Crystal; Symmetry; Case; Functional; Result
MnCu12Zn3; #123; -; r2SCAN meta-GGA; "Mn 3d partial density of states at the Fermi level per eV per Mn atom 0.36; Cu 3d partial density of states at the Fermi level per eV per Cu atom 0.091; Zn 3d partial density of states at the Fermi level per eV per Zn atom 0.006"
MnAg3Au4; #139; -; r2SCAN meta-GGA; "single-crystal elastic constant C11 151 GPa; single-crystal elastic constant C12 105 GPa; single-crystal elastic constant C13 116 GPa; single-crystal elastic constant C33 154 GPa; single-crystal elastic constant C44 50.3 GPa; single-crystal elastic constant C66 27.0 GPa"
Ba3Mn2O6; #139; -; r2SCAN+U; mean atomic volume 15 Å³ per atom
Nb5MoRu2; #139; recoil-free γ-ray resonance absorption by ruthenium-99; r2SCAN meta-GGA; "Ru isomer shift δ (vs. Ru metal) 0.06 mm/s; quadrupole coupling eQV_zz at the Ru site 0.60 mm/s; electric field gradient Vzz at Ru 7.70 ×10²¹ V/m²; ηQ(Ru) 0.36"